DFT results

* AgInSe2 [No. 4]: r²SCAN density 5.592 g/cm3, avg. NN distance rNN 2.579 Å, lattice parameter a 7.390 Å, unit-cell edge length b 7.047 Å, lattice constant c 8.682 Å, cell angle beta (conventional cell) 90.25 degrees; vs expt.: AgInSe2 (chalcopyrite, I-42d): density 5.82 g/cm³ (298 K)
* pyrite-type PdS2 [No. 205]: r²SCAN density 5.445 g/cm3, avg. NN distance rNN 2.186 Å, lattice parameter a 5.925 Å, mean separation ⟨d⟩ between sulfur and its 4 closest neighbors 2.394 Å; vs expt.: PdS2 (Pbca): density 4.75 g/cm³
* GeMn3Si [No. 166]: r²SCAN density 6.121 g/cm3, avg. NN distance rNN 2.496 Å, lattice parameter a 5.105 Å, lattice constant c 19.15 Å, mean separation ⟨d⟩ between germanium and its 6 closest neighbors 2.515 Å, mean separation ⟨d⟩ between silicon and its 6 closest neighbors 2.544 Å
* Ag3Ni4Pd [No. 69]: GGA-PBEsol density 10.43 g/cm3, avg. NN distance rNN 2.623 Å, lattice parameter a 5.369 Å, unit-cell edge length b 7.328 Å, lattice constant c 10.76 Å, mean separation ⟨d⟩ between palladium and its 12 closest neighbors 2.640 Å
* As3P5Te6 [No. 6]: rev-vdW-DF2 density 5.621 g/cm3, avg. NN distance rNN 2.620 Å, lattice parameter a 6.754 Å, unit-cell edge length b 3.916 Å, lattice constant c 13.01 Å, cell angle beta (conventional cell) 100.7 degrees
* Sn2GeSe4 [C2/m]: GGA-PBEsol density 5.862 g/cm3, avg. NN distance rNN 2.739 Å, lattice parameter a 14.86 Å, unit-cell edge length b 3.893 Å, lattice constant c 6.858 Å, cell angle beta (conventional cell) 116.7 degrees
* RhTa4Zr4 [No. 139]: r²SCAN density 11.43 g/cm3, avg. NN distance rNN 2.855 Å, mean separation ⟨d⟩ between zirconium and its 14 closest neighbors 3.155 Å, mean separation ⟨d⟩ between tantalum and its 14 closest neighbors 3.099 Å
* Co2FeGeSi [No. 51]: GGA-PBEsol density 7.691 g/cm3, avg. NN distance rNN 2.344 Å, lattice parameter a 4.827 Å, unit-cell edge length b 3.774 Å, lattice constant c 6.505 Å, mean separation ⟨d⟩ between germanium and its 6 closest neighbors 2.365 Å
* Ag10AuCu3 [No. 6]: GGA-PBEsol density 11.14 g/cm3, avg. NN distance rNN 2.712 Å, lattice constant c 15.95 Å, cell angle beta (conventional cell) 95.88 degrees, mean separation ⟨d⟩ between copper and its 12 closest neighbors 2.727 Å, mean separation ⟨d⟩ between gold and its 12 closest neighbors 2.770 Å
* BCV3 [No. 63]: r²SCAN density 5.805 g/cm3, avg. NN distance rNN 2.019 Å, lattice parameter a 2.946 Å, unit-cell edge length b 9.368 Å, lattice constant c 7.284 Å, mean separation ⟨d⟩ between carbon and its 6 closest neighbors 2.003 Å
* Al3InN4 [No. 38]: r²SCAN density 4.323 g/cm3, avg. NN distance rNN 1.901 Å, lattice parameter a 3.189 Å, unit-cell edge length b 7.610 Å, lattice constant c 7.970 Å, mean separation ⟨d⟩ between aluminum and its 4 closest neighbors 1.913 Å
* Ge4SSeTe2 [No. 8]: GGA-PBEsol density 5.698 g/cm3, avg. NN distance rNN 2.616 Å, lattice parameter a 8.306 Å, unit-cell edge length b 8.081 Å, lattice constant c 11.97 Å, cell angle beta (conventional cell) 107.7 degrees
* Ba2Pd4As2BiSb [Cmcm]: r²SCAN density 8.329 g/cm3, avg. NN distance rNN 2.829 Å, lattice parameter a 6.622 Å, unit-cell edge length b 21.48 Å, lattice constant c 6.621 Å, mean separation ⟨d⟩ between antimony and its 6 closest neighbors 2.830 Å
* MoN2Ta2W [No. 99]: r²SCAN density 14.91 g/cm3, avg. NN distance rNN 2.197 Å, average distance from Mo to the nearest atom 2.190 Å, average distance from W to the nearest atom 2.195 Å
* YSc2Ag3S6 [P31m]: HSE density 4.413 g/cm3, avg. NN distance rNN 2.539 Å, lattice parameter a 6.700 Å, lattice constant c 6.726 Å, mean separation ⟨d⟩ between yttrium and its 6 closest neighbors 2.731 Å, mean separation ⟨d⟩ between scandium and its 6 closest neighbors 2.601 Å
* In4AlGa7P6As6 [P1]: r²SCAN density 4.786 g/cm3, avg. NN distance rNN 2.438 Å, lattice parameter a 7.753 Å, unit-cell edge length b 7.753 Å, lattice constant c 10.68 Å, mean separation ⟨d⟩ between gallium and its 4 closest neighbors 2.430 Å
* In4Sc4SeTe7 [No. 160]: r²SCAN density 5.470 g/cm3, avg. NN distance rNN 2.977 Å, lattice parameter a 8.320 Å, lattice constant c 24.47 Å, mean separation ⟨d⟩ between tellurium and its 3 closest neighbors 2.956 Å, mean separation ⟨d⟩ between selenium and its 3 closest neighbors 2.693 Å
* CoCu4S7Sn2 [No. 5]: r²SCAN (remark: not the ground state) density 4.685 g/cm3, avg. NN distance rNN 2.305 Å, lattice parameter a 12.04 Å, unit-cell edge length b 5.397 Å, lattice constant c 8.542 Å, cell angle beta (conventional cell) 98.15 degrees
* Zr3Pt2Ni [P21/m]: GGA-PBEsol density 11.18 g/cm3, avg. NN distance rNN 2.719 Å, lattice parameter a 5.347 Å, unit-cell edge length b 4.239 Å, lattice constant c 9.540 Å, cell angle beta (conventional cell) 96.73 degrees
* Cd2Mg3Se9Zn4 [No. 8]: r²SCAN density 4.663 g/cm3, avg. NN distance rNN 2.499 Å, lattice parameter a 7.180 Å, unit-cell edge length b 12.43 Å, lattice constant c 10.14 Å, cell angle beta (conventional cell) 90.12 degrees
* AlGa3Li2Sc4 [No. 38]: r²SCAN density 3.665 g/cm3, avg. NN distance rNN 2.712 Å, lattice parameter a 4.132 Å, unit-cell edge length b 9.689 Å, lattice constant c 9.728 Å, mean separation ⟨d⟩ between gallium and its 9 closest neighbors 2.807 Å
* Fe4Ta4Ti3V [No. 10]: r²SCAN (remark: doubtful) density 10.66 g/cm3, avg. NN distance rNN 2.611 Å, lattice parameter a 5.151 Å, unit-cell edge length b 4.957 Å, lattice constant c 6.966 Å, cell angle beta (conventional cell) 90.18 degrees
* Ba3In8Pt4Sr [No. 8]: GGA-PBEsol density 9.034 g/cm3, avg. NN distance rNN 2.869 Å, lattice parameter a 9.023 Å, unit-cell edge length b 15.98 Å, lattice constant c 6.037 Å, cell angle beta (conventional cell) 111.8 degrees
* Al2CuTe6Zn2 [No. 1]: r²SCAN density 5.166 g/cm3, avg. NN distance rNN 2.591 Å, lattice parameter a 7.353 Å, unit-cell edge length b 7.371 Å, lattice constant c 8.038 Å, mean separation ⟨d⟩ between zinc and its 4 closest neighbors 2.645 Å
* B4C4Li3Na [No. 187]: r²SCAN density 2.272 g/cm3, avg. NN distance rNN 1.873 Å, lattice parameter a 5.519 Å, lattice constant c 3.742 Å, mean separation ⟨d⟩ between sodium and its 18 closest neighbors 2.562 Å, mean separation ⟨d⟩ between lithium and its 18 closest neighbors 2.557 Å
* CuGaS2 [No. 12]: GGA-PBEsol density 4.339 g/cm3, avg. NN distance rNN 2.193 Å, mean separation ⟨d⟩ between sulfur and its 4 closest neighbors 2.358 Å; vs expt.: CuGaS2 (chalcopyrite, I-42d): density 4.35 g/cm³
* As2ClFMg2O8Pb2 [No. 5]: HSE density 5.633 g/cm3, avg. NN distance rNN 1.881 Å, lattice parameter a 6.987 Å, unit-cell edge length b 9.437 Å, lattice constant c 7.878 Å, cell angle beta (conventional cell) 115.5 degrees
* CoCu3Ni2Ru [No. 44]: r²SCAN density 9.624 g/cm3, avg. NN distance rNN 2.431 Å, lattice parameter a 2.472 Å, unit-cell edge length b 3.662 Å, lattice constant c 17.84 Å, mean separation ⟨d⟩ between nickel and its 12 closest neighbors 2.502 Å
* Ga2MgY6Zn3 [No. 8]: r²SCAN density 5.303 g/cm3, avg. NN distance rNN 3.031 Å, lattice parameter a 15.30 Å, unit-cell edge length b 5.065 Å, lattice constant c 8.807 Å, cell angle beta (conventional cell) 124.9 degrees
* CdSnSb2 [I-42d]: GGA-PBEsol density 5.748 g/cm3, avg. NN distance rNN 2.806 Å, lattice parameter a 6.519 Å, lattice constant c 12.90 Å, mean separation ⟨d⟩ between cadmium and its 4 closest neighbors 2.798 Å
* BrCdCl3Na2 [No. 38]: GGA-PBEsol density 3.210 g/cm3, avg. NN distance rNN 2.699 Å, lattice parameter a 3.919 Å, unit-cell edge length b 11.54 Å, lattice constant c 7.885 Å, mean separation ⟨d⟩ between bromine and its 4 closest neighbors 2.875 Å
* BS2SeY4 [No. 65]: r²SCAN density 4.894 g/cm3, avg. NN distance rNN 2.692 Å, lattice parameter a 7.972 Å, unit-cell edge length b 11.12 Å, lattice constant c 3.898 Å, mean separation ⟨d⟩ between selenium and its 6 closest neighbors 2.965 Å